First-principles data

GaN, defect pair of a substitutional sulfur impurity at the nitrogen site and a gallium vacancy, charge 0, spin 1, about C1 symmetry, nucleus: Ga with 4 N at 1.93 to 1.96 Å, 1.93 Å from the atom with the most spin, the higher in isotropic coupling's size of 2 such | DD-PBE0 on HSE06 geometries | CQ(⁶⁹Ga) 10.2 MHz | N↑ − N↓ in the atom's Voronoi cell -0.006 electrons